r²SCAN gives delta-V₂LiO₅ a net magnetic moment of 0.00 μB per atom. r2SCAN+U predicts that rhombohedral perovskite AlBiO₃ has a net magnetic moment of 0.00 μB per atom. r²SCAN gives Lu2Mg17 (R-3m) a net magnetic moment of 0.00 μB per atom. r²SCAN predicts that CrBaO₂ (Cmcm) has a net magnetic moment of 0.00 μB per atom. r²SCAN gives Al₂ZnBeRh₄ (I4/mmm) a net magnetic moment of 0.00 μB per atom. PBE predicts that Ba3Ti3O10 (P4/mmm) has a net magnetic moment of 0.00 μB per atom. r²SCAN gives half-Heusler TiIrSb (F-43m) a net magnetic moment of 0.00 μB per atom. PBE gives Al4Si4C7 (P-3m1) a net magnetic moment of 0.00 μB per atom. r²SCAN gives Re₂EuB₆ (Immm) a net magnetic moment of 0.71 μB per atom. r²SCAN predicts that Pt₂Sc (Immm) has a net magnetic moment of 0.00 μB per atom. r2SCAN+rVV10 predicts that Rb4Bi5Se10 (P-1) has a net magnetic moment of 0.00 μB per atom. PBEsol predicts that Fe₈H₃ (Pbam) has a net magnetic moment of 0.00 μB per atom. PBE predicts that SnGaCaH (P3m1) has a net magnetic moment of 0.00 μB per atom. r²SCAN gives Eu₃P₂O₈ (P-3) (remark: the magnetic order is undecided) a net magnetic moment of 1.62 μB per atom. r²SCAN predicts that WBeO₄ (F-43m) has a net magnetic moment of 0.00 μB per atom. r²SCAN predicts that Ga₂Rh₃Ti₃Si (P-62m) has a net magnetic moment of 0.00 μB per atom.